[PET-MAD-S 1.6+D3(BJ) (machine-learned potential)] InGa2Sb3 (P3m1) (remark: without LO-TO splitting): top zone-centre optical mode = 223 cm-1
[DFT-HSE06] ScCu2InO4 (P-3m1), +3% biaxial strain in the (0001) plane: calculated smallest direct gap = 2.890 eV
[DFT-PBEsol] B20 manganese monogermanide: net magnetization = 0.93 Bohr magnetons per atom [observed: saturation moment per atom = 0.95 μB (B20, in a saturating field, 5 K, approximate; field-induced technical saturation above about 13 T, helimagnet, magnetization curves)]
[DFT-PBEsol] monoclinic Hf1 O8 Ti1 V2 (Pm, no. 6), -2% biaxial strain parallel to (001): net magnetization = 0.17 Bohr magnetons per atom
[r2SCAN+rVV10] Hf2NbTiO8 (P-42m): net magnetization = 0.08 Bohr magnetons per atom
[DFT-r2SCAN] KScHf2O6 (Amm2): calculated VBM–CBM gap = 3.90 eV
[DFT (LDA)] orthorhombic Ag1 Ga1 Mg2 Se4 (Pmn21, no. 31), +2.4% biaxial strain parallel to (010): energy relative to the unstrained structure = 6.497 meV per atom, mean in-plane stress σ∥ (positive = tensile) = 1.734 GPa
[DFT-r2SCAN] Ge3SiO8 (R-3), -1% biaxial strain in the (10-10) plane: calculated smallest direct gap = 2.600 eV
[DFT-PBE] hexagonal Hf1 Mn1 Si1 (P63/mmc, no. 194), lattice parameters set to BeHfSi values: net magnetization = 0.00 Bohr magnetons per atom
[DFT-PBE] tetragonal As1 Au2 Ni1 Sr1 (P4/nmm, no. 129): cell volume per atom = 21.0 Å3/atom
[PET-OMAD-S (machine-learned potential)] rhombohedral N1 P1 Y2 (R-3m, no. 166), -0.8% uniaxial strain parallel to [1-100]: energy relative to the unstrained structure = 0.577 meV per atom, uniaxial stress (tension positive) = -1.262 GPa
[DFT-r2SCAN] hexagonal Mg14 Sb1 Zn1 (P-6m2, no. 187): DOS within ~0.4 eV of EF = 0.363 states/eV per atom
[DFT-PBE] Sn5Si3 (P-43m): cell volume per atom = 30.0 Å3/atom
[PET-MAD-S 1.6 (machine-learned potential)] monoclinic ordered CdS0.75Te0.25 (Cm, no. 8) (remark: without LO-TO splitting): top zone-centre optical mode = 284 cm-1
[r2SCAN+rVV10] trigonal S2 Se2 Sn1 Zr1 (P3m1, no. 156), lattice parameters set to TiSnS2Se2 values: calculated smallest direct gap = 1.294 eV
[RPBE] Ni2GeSi (Pmc21), +2.25% shear strain between [010] and [001]: DOS within ~0.2 eV of EF = 0.318 states/eV per atom, energy relative to the unstrained structure = 2.164 meV per atom, shear stress τ = 2.356 GPa
[PET-OMat-S (machine-learned potential)] hexagonal ordered Ti0.5Zr0.5N (P-6m2, no. 187): cell volume per atom = 10.9 Å3/atom
[AM05] LiBiO3 (R-3c): calculated smallest direct gap = 0.739 eV [observed: LiBiO3 (Pccn): optical gap = 1.8 eV (diffuse reflectance)]
[DFT-r2SCAN] orthorhombic PbS (lead sulfide) (Cmcm, no. 63) (remark: doubtful): electron effective mass = 0.24 mₑ [observed: PbS (halite, Fm-3m): electron mass = 0.16 m_e]
[PW91] orthorhombic ordered Ta0.75Nb0.25C (Cmmm, no. 65): DOS within ~0.2 eV of EF = 0.324 states/eV per atom
[DFT-PBE] rhombohedral Al2 In1 O6 Sc1 (R3, no. 146), -4.5% uniaxial strain parallel to [0001]: hole effective mass mh* harmonically averaged over directions = 0.891 mₑ, energy relative to the unstrained structure = 14.55 meV per atom, uniaxial stress (tension positive) = -9.617 GPa
[rVV10] trigonal Bi1 Ga3 Ge1 Te7 (P3m1, no. 156), +0.75% biaxial strain parallel to (0001): cell volume per atom = 30.2 Å3/atom
[SCAN] cubic Fe1 Pd3 (Pm-3m, no. 221), lattice parameters set to Co3Fe values: DOS within ~0.2 eV of EF = 0.582 states/eV per atom, ⟨vF⟩ = 4.518 10⁵ m/s, spin polarisation near the Fermi level = -49.23 %, maximum local spin moment = 3.229 μB [observed: unstrained Fe1 Pd3 (Cu3Au type, Pm-3m): ordered moment = 3.1 μB (for Fe, atomically ordered, neutron diffraction)]
[DFT-PBEsol] trigonal Hg2 Mg1 S2 Se1 (P3m1, no. 156): cell volume per atom = 25.6 Å3/atom